DSH gives monoclinic YLuH$_2$O$_2$S$_2$ (Pm, #6) (-1.2% biaxial strain in the (001) plane) a calculated band gap of 4.35 eV.

PBEsol gives tetragonal zirconium platinum arsenide Zr$_3$Pt$_4$As$_4$ (I-42m, #121) a V/N of 20.4 A^3/atom.